First-principles data

AlB2 (aluminum diboride) in P6/mmm, Sn(Al) defect, 1 out of 8 by r²SCAN+D3(BJ) -> density of states within about 0.4 eV of the Fermi level 0.133 states/eV per atom
Nb4RhTi4 in I4/mmm, vanadium replacing niobium, 1 out of 12 by GGA-PBEsol -> density of states within about 0.4 eV of the Fermi level 1.337 states/eV per atom
Co3GeY2 in R-3m by HSEsol+SOC -> density of states within about 0.4 eV of the Fermi level 0.481 states/eV per atom
HgGeTe in P3m1, Ga substituting for Hg, 16.7% Ga by r²SCAN -> density of states within about 0.4 eV of the Fermi level 0.309 states/eV per atom